interstitial H near the interface of amorphous Al2O3 on amorphous In3GaZn2O8, 6.8 Å into the amorphous In3GaZn2O8 from interface 2, bonded to 1 O at charge +1, bonded to 1 In + 1 Zn at charge -1 / r²SCAN (remark: one site in one model; shallow levels aren't counted) / only stable charge state within the gap of amorphous In3GaZn2O8 1 e
O vacancy in the vicinity of the a-In3GaZn2O8/a-HfO2 interface, at a depth of 4.3 Å in amorphous HfO2 from interface 2, 3-fold coordinated by Hf / TASK (remark: one site in one model; shallow levels aren't counted; a lower structure may be missing) / only stable charge state within the gap of amorphous In3GaZn2O8 2 e